Simulation summary

With PET-OMAD-S (machine-learned potential), we obtain for Sc2AlN3 (Cmc21) an E_f of -1.72 eV atom⁻¹.
With HSE03, we obtain for barium tetragermanate (P321) (+1.6% (11-20) biaxial strain) a calculated lowest direct band-gap energy E_dir of 4.830 eV.
With r2SCAN+SOC, we obtain for Sn6SiGe3 (Imm2) (at 2 gigapascals) an electronic density of states near the Fermi level (within about 0.2 eV) of 0.062 states/eV per atom.
With BEEF-vdW, we obtain for WTi2S6 (P-6m2) an average volume per atom of 20.7 A^3/atom.
With MACE-MPA-0 (machine-learned potential), we obtain for Cu2HgGeOTe3 (Cm) an arithmetic mean of the Voigt and Reuss shear moduli of 13.86 GPa, a modulus of elasticity (Hill average) of 37.33 GPa, a ν (Hill average) of 0.347, a longitudinal sound velocity vl (polycrystalline) of 2.997 km s⁻¹, a transverse elastic wave velocity in the polycrystal of 1.450 km s⁻¹ and an elastic-constant Debye temperature TD of 165.6 K.
With PET-OMat-S (machine-learned potential), we obtain for wurtzite germanium carbide (-1.5% (0001) biaxial strain) an E_strain of 7.837 meV per atom and a mean in-plane stress σ∥ (positive = tensile) of -7.056 GPa.
Calculations on AlB2-type chromium diboride (P6/mmm) (+2% (0001) biaxial strain) with BLYP+SOC yield a magnetic moment per atom of 0.17 μ_B/atom.
Calculations on Ti7NbS8 (P-6m2) with r2SCAN yield a crystal density of 4.750 g cm⁻³, a mean nearest-neighbor separation of 2.478 Å, a unit-cell parameter a of 6.551 Å, a lattice parameter c of 6.437 Å and an average of the 6 shortest interatomic distances from the Nb site of 2.504 Å.